Calculations on tetragonal ScZr3Sb2 (I4mm, No. 107) (at T = 600 K) with r²SCAN yield a median velocity of phonons carrying heat along the worst-conducting direction of 2.3 km/s and a median τ of heat-carrying phonons along the direction of lowest κ of 19 ps. Calculations on orthorhombic MnCrSb2O8 (Cmmm, No. 65) (at T = 300 K) with r²SCAN+U yield a median velocity of phonons carrying heat along the worst-conducting direction of 2.7 km/s and a median τ of heat-carrying phonons along the direction of lowest κ of 14 ps.